Calculated properties

* Nb5Ge3 [I4/mcm, #140], under biaxial strain of +1% in the (001) plane: MACE-MPA-0 (machine-learned potential) energy relative to the unstrained cell 3.586 meV/atom, mean in-plane stress, positive in tension 3.342 GPa